| Compound | Space group | Case | Functional | Remark | Result |
|---|---|---|---|---|---|
| KLaHf2O6 | No. 121 | +1.5% uniaxial strain along [001] | vdW-DF | - | ΔE vs. the undeformed cell 2.405 meV atom⁻¹; uniaxial stress (tension positive) 3.538 GPa |
| chalcopyrite ZnGeAs2 | I-42d | -3% uniaxial strain along [001] | CHGNet 0.3.0 (machine-learned potential) | - | ΔE vs. the undeformed cell 0.900 meV atom⁻¹; uniaxial stress (tension positive) -0.339 GPa |
| L12 NiPt3 | - | -3.6% biaxial strain in the (110) plane, other dimensions held | MACE-MPA-0 (machine-learned potential) | - | ΔE vs. the undeformed cell 72.36 meV atom⁻¹; average in-plane stress (σxx + σyy)/2 (tensile > 0) -24.36 GPa |
| Nb2Ti6Si7Ge | Pmmm | +2.25% shear strain between [100] and [010] | PET-MAD-S 1.6 (machine-learned potential) | - | ΔE vs. the undeformed cell 1.268 meV atom⁻¹; shear stress 1.190 GPa |
| platinum(IV) sulfide | - | atomically thin sheet, +4.8% biaxial strain in its plane | rSCAN | - | ΔE vs. the undeformed cell 57.21 meV atom⁻¹; mean in-plane stress (σxx + σyy)/2 (negative in compression) 4.956 N/m |
| Zn4Te3S | No. 215 | -0.8% biaxial strain in the (001) plane | PET-OMAD-S (machine-learned potential) | - | ΔE vs. the undeformed cell 0.688 meV atom⁻¹; average in-plane stress (σxx + σyy)/2 (tensile > 0) -0.549 GPa |
| wurtzite cuprous iodide | - | +0.8% uniaxial strain along [0001] | MACE-MPA-0+D3(BJ) (machine-learned potential) | - | ΔE vs. the undeformed cell 0.284 meV atom⁻¹; uniaxial stress (tension positive) 0.430 GPa |
| double perovskite MgLa2TiO6 | - | +1.5% shear strain between [010] and [100] | PBEsol | - | ΔE vs. the undeformed cell 0.705 meV atom⁻¹; shear stress 1.246 GPa |
| h-boron nitride | No. 194 | -2% uniaxial strain along [1-100] | LDA | - | ΔE vs. the undeformed cell 9.949 meV atom⁻¹; uniaxial stress (tension positive) -17.94 GPa |
| WMoAsP | No. 25 | +4.5% uniaxial strain along [010], other dimensions held | PET-OMat-S (machine-learned potential) | - | ΔE vs. the undeformed cell 36.88 meV atom⁻¹; uniaxial stress (tension positive) 15.61 GPa |
| Pb3CdSeTe3 | Pmmm | -3.6% uniaxial strain along [010], other dimensions held | PBE | doubtful | ΔE vs. the undeformed cell 16.12 meV atom⁻¹ |
| 1T-tin(IV) selenide | No. 164 | -1.2% biaxial strain in the (0001) plane | PET-OMAD-S+D3(BJ) (machine-learned potential) | - | ΔE vs. the undeformed cell 1.879 meV atom⁻¹; average in-plane stress (σxx + σyy)/2 (tensile > 0) -1.082 GPa |
| GaAlO3 | No. 8 | -1% biaxial strain in the (001) plane | MACE-MPA-0 (machine-learned potential) | - | ΔE vs. the undeformed cell 2.291 meV atom⁻¹; average in-plane stress (σxx + σyy)/2 (tensile > 0) -3.567 GPa |
| CaY | No. 221 | -3% uniaxial strain along [110] | PET-MAD-S 1.6 (machine-learned potential) | - | ΔE vs. the undeformed cell 1.933 meV atom⁻¹; uniaxial stress (tension positive) -0.470 GPa |
| β-Ga2O3 | C2/m | -1.5% biaxial strain in the (010) plane | GFN1-xTB (tight binding) | - | ΔE vs. the undeformed cell 3.922 meV atom⁻¹; average in-plane stress (σxx + σyy)/2 (tensile > 0) -3.838 GPa |
| Co3Al | No. 164 | -1% uniaxial strain along [11-20] | EAM (force field) | - | ΔE vs. the undeformed cell 0.132 meV atom⁻¹; uniaxial stress (tension positive) -0.496 GPa |
| ZrW2MoN4 | No. 10 | +0.8% uniaxial strain along [100] | PBEsol | - | ΔE vs. the undeformed cell 0.811 meV atom⁻¹; uniaxial stress (tension positive) 3.316 GPa |
| MgZn4O5 | No. 156 | +1% uniaxial strain along [1-100] | PET-OMat-S (machine-learned potential) | - | ΔE vs. the undeformed cell 0.483 meV atom⁻¹; uniaxial stress (tension positive) 1.262 GPa |
| PbZnSe2 | R-3m | -3.6% biaxial strain in the (0001) plane | PBEsol | - | ΔE vs. the undeformed cell 18.47 meV atom⁻¹; average in-plane stress (σxx + σyy)/2 (tensile > 0) -3.671 GPa |
| Sr2ZrRuO6 | No. 87 | +4.5% biaxial strain in the (001) plane, other dimensions held | MACE-MPA-0 (machine-learned potential) | - | ΔE vs. the undeformed cell 52.38 meV atom⁻¹; average in-plane stress (σxx + σyy)/2 (tensile > 0) 12.61 GPa |
| Ba2TiSnO6 | No. 225 | +1.2% biaxial strain in the (001) plane | PET-OMat-S (machine-learned potential) | - | ΔE vs. the undeformed cell 3.260 meV atom⁻¹; average in-plane stress (σxx + σyy)/2 (tensile > 0) 3.098 GPa |
| GaAlNP | No. 156 | -3% biaxial strain in the (0001) plane | PET-OMat-S+D3(BJ) (machine-learned potential) | - | ΔE vs. the undeformed cell 17.32 meV atom⁻¹; average in-plane stress (σxx + σyy)/2 (tensile > 0) -6.333 GPa |
| CoPd | No. 187 | -0.75% uniaxial strain along [0001] | EAM (force field) | - | ΔE vs. the undeformed cell 0.414 meV atom⁻¹; uniaxial stress (tension positive) -1.343 GPa |
| Na2MgSe2 | No. 72 | +1.2% uniaxial strain along [001] | LDA | - | ΔE vs. the undeformed cell 0.374 meV atom⁻¹; uniaxial stress (tension positive) 0.411 GPa |
| Ga6SbBi5 | No. 8 | -4.5% uniaxial strain along [010], other dimensions held | BLYP | doubtful | ΔE vs. the undeformed cell 13.50 meV atom⁻¹ |
| PtFe | No. 166 | -3% biaxial strain in the (0001) plane, other dimensions held | MEAM (force field) | not the ground state | ΔE vs. the undeformed cell 45.49 meV atom⁻¹; average in-plane stress (σxx + σyy)/2 (tensile > 0) -19.69 GPa |
| SnGe | R3m | +1% biaxial strain in the (0001) plane | GFN1-xTB (tight binding) | - | ΔE vs. the undeformed cell 1.610 meV atom⁻¹; average in-plane stress (σxx + σyy)/2 (tensile > 0) 0.801 GPa |
| NaYAsBr | No. 123 | -3% biaxial strain in the (001) plane | optB88-vdW | - | ΔE vs. the undeformed cell 24.05 meV atom⁻¹; average in-plane stress (σxx + σyy)/2 (tensile > 0) -5.473 GPa |
| ZnTe | F-43m | -1% biaxial strain in the (001) plane | PET-MAD-S 1.6 (machine-learned potential) | - | ΔE vs. the undeformed cell 1.182 meV atom⁻¹; average in-plane stress (σxx + σyy)/2 (tensile > 0) -0.664 GPa |
| GST-225 | No. 8 | +1.2% biaxial strain in the (100) plane | r2SCAN | - | ΔE vs. the undeformed cell 2.327 meV atom⁻¹; average in-plane stress (σxx + σyy)/2 (tensile > 0) 0.968 GPa |
| tetragonal BaTiO3 | P4mm | +1.2% biaxial strain in the (110) plane | PBE | - | ΔE vs. the undeformed cell 2.672 meV atom⁻¹; average in-plane stress (σxx + σyy)/2 (tensile > 0) 2.658 GPa |
| Pb3Sn3S5Se | Cm | -4.5% biaxial strain in the (001) plane | LDA | doubtful: the cells may differ in a second way, such as a distortion that only some of them made, so their differences needn't come from the stated change | ΔE vs. the undeformed cell 29.30 meV atom⁻¹ |